Simulation summary

| Crystal | Space group | Case | Method | Remark | Distance between the Ti-O neighbours that the load stretches most (at 0% tensile strain) [Å] | Distance between the Ti-O neighbours that the load stretches most (at 1% tensile strain) [Å] | Distance between the Ti-O neighbours that the load stretches most (at 1.38% tensile strain) [Å] | Distance between the Ti-O neighbours that the load stretches most (at 1.75% tensile strain) [Å] | Distance between the Ti-O neighbours that the load stretches most (at 2.5% tensile strain) [Å] | Distance between the Ti-O neighbours that the load stretches most (at 5% tensile strain) [Å] |
|---|---|---|---|---|---|---|---|---|---|---|
| BaTiO3 | P4mm | tetragonal perovskite structure, in tension along [111], other stresses relaxed | r2SCAN meta-GGA | in r2SCAN the structure is unstable, or nearly so, even before it's strained | 1.993 | 2.175 | 2.186 | 2.190 | 2.205 | 2.259 |